First-principles data

We ran DD-r2SCAN on the point defect B_i in BN (space group F-43m, No. 216) (total magnetic moment 0 μB for q = +1 and 1 μB for q = 0, metastable configuration at q = +1) and found that its mass-weighted displacement ΔQ between charge states +1 and 0 is 3.49 amu^½ Å and its largest atomic displacement between the +1 and 0 charge states is 0.60 Å.

We ran TASK on r2SCAN+rVV10 geometries on γ-InSe (R3m) doped with Cd on 3.12% of the In sites (5.3×10²⁰ cm⁻³) (bulk vdW solid, neutral dopant array, site coordinated by 3 Se plus 1 In in the lower half of the layer (z), undoped-host lattice parameters from r2SCAN+rVV10, site point group 3m, SOC off) (remark: not checked against measurements; another form is close in energy, and other methods may prefer it) and found that its ΔE_V on doping (host-core aligned) is 0.080 eV, its spectral weight retained by the valence band edge is 95 %, its projection of the VBM state onto Cd is 2.2 %, its host-core-aligned shift of the conduction band minimum (CBM) with doping is 0.056 eV, its retained spectral weight at the conduction band minimum (CBM) is 98 % and its cadmium character of the conduction band edge is 0.6 %.

We ran DFT-r2SCAN on an In atom (bonded to 6 O; 3.85 Å from the defect) at an O vacancy with one H 3.3 Å away (charge -1; as H on metal; the missing O was bonded to 3 In; the metals nearest to the vacant site are In at 1.4 Å, In at 1.9 Å, In at 2.3 Å, In at 3.1 Å and In at 3.8 Å) in amorphous In2O3 (remark: such values missed their lab check, which had only other elements; a learned potential made the glass; metals trap two of the electrons, and in HSE06 such forms are almost never as stable as charge +1) and found that its quadrupole coupling constant C_Q of ¹¹⁵In is -288 MHz and its EFG tensor asymmetry is 0.89.

We ran HISS on the (H_i–Si_Al) defect complex in sapphire (Al2O3) (spin-polarized, total moment 0 μB at charge state 0 and 1 μB at charge state -1) (remark: such barriers missed their lab check, and real ones can be far lower) and found that its nonradiative electron capture barrier in the Marcus approximation, charge state 0 before capture is 0.01 eV.